First-principles data

With PBEsol+DMFT, we obtain for Sc3Co2Ga [P4/mmm] (-3.6% uniaxial strain along [001]) a largest screened d-shell local moment in the paramagnetic phase of 0.364 Bohr magnetons, a largest instantaneous d-shell magnetic moment of 1.468 Bohr magnetons and a quasi-particle mass in units of the bare band mass of 1.548.

Calculations on HfTeH2 [R-3m] with rev-vdW-DF2 yield an atomic volume of 14.9 Å^3/atom.

With HSE06 hybrid DFT, we obtain for AuCu [P-3m1] (on the lattice of PtAu) a N(E) within ~0.2 eV of EF of 0.252 states/eV per atom and an average electron speed at the Fermi level of 13.32 10⁵ m/s.

With r2SCAN meta-GGA, we obtain for ScAgOSe [P4/nmm] an atomic volume of 16.7 Å^3/atom.

With HSE12s, we obtain for NiPdGaAl [F-43m] a N(E) within ~0.2 eV of EF of 0.272 states/eV per atom and an average electron speed at the Fermi level of 11.66 10⁵ m/s.

Calculations on AuCaCuLa [Amm2] with SevenNet-0 (machine-learned potential) (remark: without LO-TO splitting) yield a highest-frequency Γ mode without LO–TO splitting of 151 1/cm.

Calculations on dialuminum triselenide [R-3] with HSE06 hybrid DFT yield a calculated Eg of 1.95 eV. As measured, Al2Se3 (α) has a band gap of 3.1 eV.

Calculations on As2Ca [P2_1/m] with DFT-LDA yield an atomic volume of 21.2 Å^3/atom.

Calculations on Ir2CuGa [Fm-3m] with RPA@r2SCAN yield a ΔEf of -0.16 eV atom⁻¹.

With DFT (PBEsol), we obtain for CuSn5 [Cmmm] a N(E) within ~0.2 eV of EF of 0.488 states/eV per atom.

Calculations on GeHfMg2Se6 [R3] with HSE12s yield a calculated min. direct gap of 0.855 eV.

Calculations on MoSi2Ti [Pmm2] with MS1 yield a N(E) within ~0.2 eV of EF of 0.403 states/eV per atom and an average electron speed at the Fermi level of 5.850 10⁵ m/s.

Calculations on GeMn4Pd4 [I4/mmm] with PET-OMat-S (machine-learned potential) (remark: not the ground state) yield a ΔEf of -0.14 eV atom⁻¹.

With OFR2, we obtain for Sr2Au [Fm-3m] (on the lattice of Ba2Au) a calculated Eg of 0.00 eV.

With rSCAN, we obtain for Ag2BeBr3I [Cm] an electron band mass of 0.30 mₑ.

Calculations on AgBO2 [C2/c] with PBEsol0 yield a calculated Eg of 3.91 eV.